DFT results

DFT (r2SCAN) gives cubic ZrN a calculated band gap of 0.00 eV. In the lab, it shows a band gap of 0 eV (NaCl type, a metal, no gap).
DFT-PBE predicts that TaHg3 [Pm-3m, cubic] has a calculated band gap of 0.00 eV.